Simulation summary

Within rev-vdW-DF2, atomic F adsorbed on Si-terminated NbSi2(10-12) precovered with 13.7 Si per nm² (1.53 nm² surface supercell) (remark: this method missed its lab check on clean surfaces; the surface itself rearranges; the layer has a lower arrangement that the search missed) is found to have an adsorption energy E_ads (negative = bound) of -5.47 eV and a ΔΔE_ads vs. clean surface (positive = weaker binding) of -0.32 eV.